Simulation summary

- V6PdSn (space group P3): r²SCAN formation energy -0.10 eV/atom
- Ba2RuCdN (space group P4/mmm): HSE06 formation energy -0.29 eV/atom